Computed values

According to DFT-PBEsol, Cu<sub>Al</sub> (next to 6 Al and 8 Ru) in Ru<sub>2</sub>Al<sub>3</sub> (No. 139) (sublattice concentration 1/15) has a density of states within about 0.4 eV of the Fermi level of 0.388 states/eV per atom. According to HSE12, Ir<sub>Co</sub> in TiCoNiZn (No. 119) (sublattice concentration 1/8) has a density of states within about 0.4 eV of the Fermi level of 0.257 states/eV per atom. According to DFT (r2SCAN), Ca<sub>4</sub>Pd<sub>3</sub>Sb<sub>8</sub> (No. 115) has a density of states within about 0.4 eV of the Fermi level of 0.585 states/eV per atom. At the DFT (r2SCAN) level, a neutral Ba vacancy in Ba2Pd6SiP (R-3m) (30-atom cell) shows a density of states within about 0.4 eV of the Fermi level of 0.312 states/eV per atom. According to DFT-PBEsol, a neutral Zr vacancy in Zr2PtPd5 (Pbam) (32-atom cell) has a density of states within about 0.4 eV of the Fermi level of 0.470 states/eV per atom. At the rev-vdW-DF2 level, Ta<sub>6</sub>Nb<sub>5</sub> (No. 12) shows a density of states within about 0.4 eV of the Fermi level of 1.354 states/eV per atom. According to DFT-PBEsol, V<sub>W</sub><sup>0</sup> (site 2 of 6) in ZrTaW<sub>14</sub> (No. 65) (32 atoms/cell) has a density of states within about 0.4 eV of the Fermi level of 0.539 states/eV per atom. At the MS-B86bl level, V<sub>Zn</sub><sup>0</sup> (site 3 of 3) in Cu<sub>6</sub>Zn<sub>6</sub>In (No. 12) (26 atoms/cell) shows a density of states within about 0.4 eV of the Fermi level of 0.269 states/eV per atom. At the r2SCAN+rVV10 level, Ti<sub>2</sub>InN (No. 194) shows a density of states within about 0.4 eV of the Fermi level of 0.496 states/eV per atom. According to LAK, V<sub>Ca</sub><sup>0</sup> (13-fold site) in Ca<sub>3</sub>Mg<sub>2</sub>Ag (No. 123) (24 atoms/cell) has a density of states within about 0.4 eV of the Fermi level of 0.686 states/eV per atom. According to HSE03, Pd<sub>Pt</sub> (site 2 of 2) in Pt<sub>3</sub>Ni<sub>5</sub> (No. 12) (sublattice concentration 1/9) (remark: doubtful: the cells may be in different spin or electronic states, so their differences needn't come from the stated change) has a density of states within about 0.4 eV of the Fermi level of 0.313 states/eV per atom, a spin polarisation near the Fermi level of -12.86 %, a net spin moment of the cell of 16.54 μB and a largest spin moment on one atom of 1.197 μB. At the DFT-PBEsol level, Ta5Se4 (I4/m) shows a density of states within about 0.4 eV of the Fermi level of 0.495 states/eV per atom. According to HISS, Sr<sub>2</sub>Au<sub>3</sub>Al<sub>4</sub>Sb (No. 115) has a density of states within about 0.4 eV of the Fermi level of 0.346 states/eV per atom. According to DFT (r2SCAN), Hf<sub>Zr</sub> in Zr<sub>4</sub>RhGe (No. 97) (sublattice concentration 1/16) has a density of states within about 0.4 eV of the Fermi level of 0.930 states/eV per atom. According to optPBE-vdW, V<sub>Ni</sub><sup>0</sup> (next to 4 Ni and 8 Pt) in MnPt<sub>4</sub>Ni<sub>5</sub> (No. 83) (30 atoms/cell) has a density of states within about 0.4 eV of the Fermi level of 1.347 states/eV per atom, a spin polarisation near the Fermi level of -12.30 %, a net spin moment of the cell of 21.12 μB and a largest spin moment on one atom of 3.335 μB. According to rVV10, U2SbN2 (I4/mmm) has a density of states within about 0.4 eV of the Fermi level of 1.332 states/eV per atom, a spin polarisation near the Fermi level of 87.02 % and a largest spin moment on one atom of 1.185 μB. At the rev-vdW-DF2 level, a neutral As vacancy (site 2 of 3) in Sr2Cu3NiAs4 (P-4m2) (30-atom cell) shows a density of states within about 0.4 eV of the Fermi level of 0.482 states/eV per atom. According to DFT-PBEsol, V<sub>Mg</sub><sup>0</sup> in Mg<sub>6</sub>Y<sub>2</sub>Zr (No. 191) (27 atoms/cell) has a density of states within about 0.4 eV of the Fermi level of 0.878 states/eV per atom. At the DFT (LDA) level, Ni<sub>Cu</sub> in Pt<sub>7</sub>Cu (No. 225) (sublattice concentration 1/4) shows a density of states within about 0.4 eV of the Fermi level of 1.295 states/eV per atom, a spin polarisation near the Fermi level of -7.51 % and a largest spin moment on one atom of 0.817 μB. At the DFT-PBEsol level, V<sub>N</sub><sup>0</sup> (next to 6 La) in La<sub>3</sub>Ni<sub>2</sub>N<sub>3</sub>P<sub>2</sub> (No. 139) (50 atoms/cell) shows a density of states within about 0.4 eV of the Fermi level of 0.296 states/eV per atom, a spin polarisation near the Fermi level of 0.18 %, a net spin moment of the cell of 1.012 μB and a largest spin moment on one atom of 0.037 μB. At the hybrid DFT (HSE06) level, Pt<sub>i</sub><sup>0</sup> in TiPt<sub>3</sub>Si<sub>6</sub> (No. 156) (30 atoms/cell) shows a density of states within about 0.4 eV of the Fermi level of 0.268 states/eV per atom. At the DFT-PBEsol level, a neutral Ti vacancy (next to 8 Ru) in Ti5Ru8Al3 (P2/m) (32-atom cell) shows a density of states within about 0.4 eV of the Fermi level of 0.678 states/eV per atom. According to rVV10, Rb<sub>2</sub>NbCl<sub>6</sub> (No. 225) has a density of states within about 0.4 eV of the Fermi level of 0.795 states/eV per atom. At the hybrid DFT (HSE06) level, Sb<sub>Ge</sub> in Mg<sub>3</sub>IrGa<sub>3</sub>Ge<sub>2</sub> (No. 157) (sublattice concentration 1/6) shows a density of states within about 0.4 eV of the Fermi level of 0.265 states/eV per atom. According to r2SCAN+rVV10, C<sub>i</sub><sup>0</sup> in Mo<sub>5</sub>RuAl<sub>2</sub> (No. 115) (32 atoms/cell) has a density of states within about 0.4 eV of the Fermi level of 0.553 states/eV per atom. At the DFT (r2SCAN) level, Au substituting for Sn in fluorite-type PtSn2 (Fm-3m) (1 in 16) shows a density of states within about 0.4 eV of the Fermi level of 0.325 states/eV per atom. At the mBEEF level, Sc_Ru⁰ in cubic K2O6RuSc (Fm-3m, no. 225) (supercell size: 40 atoms) shows a density of states within about 0.4 eV of the Fermi level of 0.526 states/eV per atom. According to DFT (r2SCAN), Hf<sub>3</sub>ZrN (No. 221) has a density of states within about 0.4 eV of the Fermi level of 0.810 states/eV per atom, a shear modulus (Hill average) of 80.92 GPa, a Young's modulus (Hill average) of 205.4 GPa, an elastic constant C11 of 226.5 GPa, an elastic constant C12 of 108.9 GPa and an elastic constant C44 of 100.2 GPa. According to optB88-vdW, V<sub>P</sub><sup>0</sup> in In<sub>2</sub>GaP<sub>2</sub>As (No. 164) (24 atoms/cell) has a density of states within about 0.4 eV of the Fermi level of 0.381 states/eV per atom. At the HISS level, Cu<sub>Ni</sub> in Ir<sub>4</sub>Ni (No. 166) (sublattice concentration 1/7) shows a density of states within about 0.4 eV of the Fermi level of 0.622 states/eV per atom. At the r2SCAN+SOC level, RuIn<sub>2</sub> (No. 123) shows a density of states within about 0.4 eV of the Fermi level of 0.447 states/eV per atom. According to DFT-PBEsol, B11 TiAg (No. 129) has a density of states within about 0.4 eV of the Fermi level of 0.574 states/eV per atom.